DFT results

| Formula | Symmetry | System | Method | Result |
|---|---|---|---|---|
| Ca6N2Te3 | R-3c | - | r2SCAN+rVV10 | density 4.00 g/cm³; energy relative to the most stable decomposition products -77 meV per atom; E_coh 4.34 eV/atom |
| (110) Mg4TeSe3 surface | P-43m | atoms: as cut | r²SCAN | ionisation potential from a semi-local functional 5.34 eV; χ (semilocal DFT) 2.62 eV |